Calculated properties

baddeleyite (zirconia), N(O)-N(O) complex, charge +1, spin 1/2, on the O site with 3 Zr at a mean 2.09 Å and the O site with 3 Zr at a mean 2.09 Å, about C1 symmetry, nucleus: Zr with 6 O at 2.09 to 2.27 Å and 1 N at 2.22 Å, 3.03 Å from the atom with the most spin; PBEsol on HSE06 geometries; e²qQ/h (⁹¹Zr) -29.3 MHz; local spin population from Voronoi analysis 0.041 electrons
ordered Hf₀.₅Zr₀.₅O₂ in Pc, no. 7, Al(Zr)-La(Hf) complex, polar orthorhombic phase, Hf and Zr in alternate (001) planes, charge -1, spin 1/2, about C1 symmetry, nucleus: Zr with 7 O at 2.02 to 2.36 Å, 3.66 Å from the atom with the most spin; HSE06 (remark: this charge is never the stable one); e²qQ/h (⁹¹Zr) -28.5 MHz; η_EFG 0.48; local spin population from Voronoi analysis -0.001 electrons; d-orbital spin population in the atom's PAW sphere -0.002 electrons